Calculated properties

the Ag4CuIn3(11-20) surface (P3m1) (d_slab = 6.1 Å) was studied in DFT-r2SCAN, where its DOS within ~0.2 eV of EF equals 0.377 states/eV per atom.

A (100)-oriented slab of SrPd2Si2 (with a thickness of about 8 Å) was studied in HISS+SOC, where its DOS within ~0.2 eV of EF equals 0.443 states/eV per atom.

Within HLE17, a (11-20)-oriented slab of Pt2Al3 (about 8 Å thick, with germanium in place of the outermost aluminum) is found to have a DOS within ~0.2 eV of EF of 0.351 states/eV per atom.

A (110) film of Y5Te (about 13 Å thick, with Lu for the outermost Y) was studied in DFT-HSE06, where its DOS within ~0.2 eV of EF equals 0.991 states/eV per atom.

the YNb2B6(10-10) surface (P6/mmm) (d_slab = 18.8 Å) was studied in DFT-HSE06, where its DOS within ~0.2 eV of EF equals 0.182 states/eV per atom.

PtCu3 (I4/mmm) was studied in DFT-HSE06, where its DOS within ~0.2 eV of EF equals 0.222 states/eV per atom and its average Fermi velocity equals 10.65 10⁵ m/s.

Within DFT-PBEsol, the HfCoAl(10-10) surface (P-62m) (d_slab = 5.9 Å) (remark: doubtful) is found to have a DOS within ~0.2 eV of EF of 0.904 states/eV per atom.

Within DFT-HSE06, the Pt2Pd2Ni5(100) surface (C2/m) (d_slab = 5.2 Å) is found to have a DOS within ~0.2 eV of EF of 0.293 states/eV per atom, a spin polarisation of the electronic states near the Fermi level of -25.70 % and a maximum local spin moment of 1.265 μ_B.

Within r2SCAN+rVV10, Pt3SSe2Te3 (Cm) is found to have a DOS within ~0.2 eV of EF of 0.257 states/eV per atom.

Within N12, the (100) surface of CaPt2AlSi (P4/nmm) (4.1 Å film) (remark: doubtful) is found to have a DOS within ~0.2 eV of EF of 0.419 states/eV per atom.

A (100)-oriented slab of HfPd2Au6 (≈12-Å-thick layer with the outermost Au substituted by Ag, indices in the ordered crystal's lattice basis) was studied in DFT-r2SCAN, where its DOS within ~0.2 eV of EF equals 0.417 states/eV per atom.

A (010)-oriented slab of V3WRu2 (approximately 13 Å thick, {110} in cubic notation) was studied in DFT-r2SCAN, where its DOS within ~0.2 eV of EF equals 0.716 states/eV per atom.

the Ti4TaRu(010) surface (C2/m) (d_slab = 6.7 Å) was studied in DFT-HSE06, where its DOS within ~0.2 eV of EF equals 0.725 states/eV per atom.

The (100) surface of Sr4Au2N (I4/mmm) (7.6 Å film) was studied in DFT-r2SCAN, where its DOS within ~0.2 eV of EF equals 0.557 states/eV per atom.

the Ta3Ge2(100) surface (P4/mbm) (d_slab = 6.8 Å) was studied in DFT-PBEsol, where its DOS within ~0.2 eV of EF equals 0.905 states/eV per atom.

Within DFT-HSE06, the Co4Ga3Ge(110) surface (P4/mmm) (d_slab = 10.0 Å) is found to have a DOS within ~0.2 eV of EF of 0.236 states/eV per atom, a spin polarisation of the electronic states near the Fermi level of 4.78 % and a maximum local spin moment of 1.803 μ_B.

the ThCr2Si2-type SmCo2Si2(101) surface (d_slab = 10.8 Å) was studied in DFT-PBEsol, where its DOS within ~0.2 eV of EF equals 2.245 states/eV per atom, its spin polarisation of the electronic states near the Fermi level equals 69.48 % and its maximum local spin moment equals 5.542 μ_B.

The (10-10) surface of La3AuAl3Si2 (P-62m) (6.2 Å film) was studied in HISS, where its DOS within ~0.2 eV of EF equals 0.249 states/eV per atom.

Within r2SCAN+SOC, WMo2AlN4 (P3m1) is found to have a DOS within ~0.2 eV of EF of 0.578 states/eV per atom.

the Au5Zn2(001) surface (C2/c) (d_slab = 11.0 Å) was studied in DFT-PBEsol, where its DOS within ~0.2 eV of EF equals 0.294 states/eV per atom.

Within DFT-HSE06, the RuCoNi(100) surface (I4mm) (d_slab = 10.2 Å) is found to have a DOS within ~0.2 eV of EF of 0.344 states/eV per atom, a spin polarisation of the electronic states near the Fermi level of -31.67 % and a maximum local spin moment of 2.325 μ_B.

the Nb5TiC6(010) surface (C2/m) (d_slab = 9.4 Å) was studied in DFT-PBEsol, where its DOS within ~0.2 eV of EF equals 0.417 states/eV per atom.

Within rMS-RPBEl, a (110)-oriented slab of ordered PdIn0.5Al0.5 (with a thickness of about 9 Å) is found to have a DOS within ~0.2 eV of EF of 0.335 states/eV per atom.

Within DFT-PBEsol, the (110) surface of Co4Pt5Cu (P4/mmm) (7.6 Å film) is found to have a DOS within ~0.2 eV of EF of 1.247 states/eV per atom, a spin polarisation of the electronic states near the Fermi level of -57.84 % and a maximum local spin moment of 2.054 μ_B.